Compound, Symmetry, System, Method, Result, experiment
RbSiF5, No. 164, (0001) surface plane, r2SCAN+rVV10, ionization potential 8.4 eV, -
6H-SiC, -, (11-20) surface plane, r2SCAN+rVV10, ionization potential 5.6 eV, SiC (phase not stated): ionisation energy 6.5 eV (approximate value)
ScHf2N3, No. 164, -, r2SCAN meta-GGA, surface energy of the lowest termination of the easiest face 1.64 J/m²; work function of the lowest termination of the easiest face 1.93 eV, -
Ta3NbNi12, P4/mmm, -, r2SCAN meta-GGA, shear modulus 103 GPa; Young's modulus 271 GPa, -
LaAc2V2N6, No. 12, -, r2SCAN meta-GGA, volume 15 Å³ per atom, -
As2Te3, P21/c, -, r2SCAN+D4, formation energy 0.0 eV per atom, "As2Te3 (monoclinic, C2/m): formation enthalpy -37.7 kJ/mol (298.15 K)"
TiTcSi, No. 189, (10-10) surface plane, DFT-LDA, surface energy 3.1 J/m², -
ThCoNiGa2, P4/nmm, -, DFT-LDA, net magnetic moment 0.0 μB per atom, -
Ta11O2, No. 1, -, r2SCAN meta-GGA, calculated band gap 0.0 eV, -
BaLaY4O8, No. 38, -, r2SCAN meta-GGA, density 5.91 g/cm³; energy above competing phases 73 meV/atom; cohesive energy 6.78 eV/atom; states at Fermi level 0.09 per eV per atom, -
Co2GeSe, No. 26, -, r2SCAN+rVV10, bulk modulus 121 GPa, -
Pd4Cu4Al, I4/mmm, -, r2SCAN meta-GGA, density 9.83 g/cm³; energy above competing phases 62 meV/atom; cohesive energy 4.27 eV/atom; states at Fermi level 0.31 per eV per atom, -
ordered Ba0.75Sr0.25Te0.5Se0.5, No. 6, -, r2SCAN+rVV10, shear modulus 22 GPa; Young's modulus 55 GPa, -
Cs3SiB11H2, No. 63, -, r2SCAN+rVV10, mean surface energy of the equilibrium shape 0.34 J/m²; share of the equilibrium shape on its main form of face 81 %; flatness of the equilibrium shape 8.51; elongation of the equilibrium shape 1.12; sphericity of the equilibrium shape 0.47, -
GeMoO4, No. 18, -, r2SCAN+U, volume 10 Å³ per atom, -
YNb2C3, No. 164, -, r2SCAN meta-GGA, formation energy -0.6 eV per atom, -
CaCo7Si3, No. 139, -, r2SCAN meta-GGA, elongation of the equilibrium shape 1; flatness of the equilibrium shape 1.48; share of the equilibrium shape on its main form of face 26 %; mean surface energy of the equilibrium shape 1.81 J/m²; formation energy of a 5 nm particle -0.136 eV per atom; sphericity of the equilibrium shape 0.93, -
LaRhSi2, Cmcm, -, r2SCAN meta-GGA, volume 19 Å³ per atom, -
VP2O7, No. 2, -, r2SCAN+U, density 2.97 g/cm³; energy above competing phases -13 meV/atom, -
BiSbO3, Pnma, -, r2SCAN+D4, bulk modulus 31 GPa, -
La2CoN2, No. 139, -, r2SCAN meta-GGA, formation energy -1.2 eV per atom, -
La6RuGa2, P-62m, -, r2SCAN meta-GGA, density 6.81 g/cm³; cohesive energy 4.36 eV/atom; states at Fermi level 0.934 per eV per atom, -
perovskite CaHfO3, -, missing O atom (V_O), the study of a defect in DD-RSH-CAM (with r2SCAN+rVV10's lattice and size correction), "anion vacancy's donor level below the conduction-band bottom, by DD-RSH-CAM 2.24 eV; defect's deepest level by DD-RSH-CAM, from the nearer band edge 3.16 eV", -
α-Tb2S3, -, (100) surface plane, r2SCAN meta-GGA, surface energy 0.5 J/m², -
V16Mo16O87Se, No. 160, -, r2SCAN+rVV10, calculated band gap 0.4 eV, -
Hg3Te2S, No. 115, -, r2SCAN+rVV10, density 7.83 g/cm³; energy above competing phases 32 meV/atom; cohesive energy 1.87 eV/atom; states at Fermi level 0.01 per eV per atom, -
ThPd2Si2, I4/mmm, -, r2SCAN meta-GGA, volume 18 Å³ per atom, -
ScTaW2C4, No. 62, -, r2SCAN meta-GGA, bulk modulus 320 GPa, -
Be2TiO4, No. 148, -, r2SCAN meta-GGA, shear modulus 62 GPa; Young's modulus 164 GPa, -
LaCoGa, C2/m, (001) surface, r2SCAN meta-GGA, surface energy 0.8 J/m², -
Li2Ga2W3TeO16, No. 3, -, r2SCAN meta-GGA, bulk modulus 143 GPa, -
K2MgSn, No. 11, -, r2SCAN meta-GGA, net magnetic moment 0.0 μB per atom, -